DFT results

DFT-PBEsol run on Si(111) covered with hydrogen except at the reacting site, band of the umbrella of GeH3 bonded to Si (one mode per cell) at the reacting site after the step GeH4(g) → GeH3* + H* (at two neighbouring top atoms (bare Si and bare Si)), 1.2 nm² cell (remark: not checked against measurements; the product may have lower forms; rough, from few k-points) finished: infrared intensity per cell, sum of the two in-plane polarizations = 0.4 km/mol
r2SCAN+rVV10 run on (101) surface of α-cristobalite SiO2 with 4.9 Q³ silanols/nm², band of the antisymmetric Hf-O stretch of O bonded to C and Hf (one mode per cell) at the reacting site after the step O-H* + Hf(OMe)4 → O-Hf(OMe)3* + MeOH, 1.6 nm² cell (remark: not checked against measurements; the product may have lower forms; less sure, as it couples to atoms that were held) finished: absolute IR intensity A per cell (E-field perpendicular to the surface) = 3.6 km/mol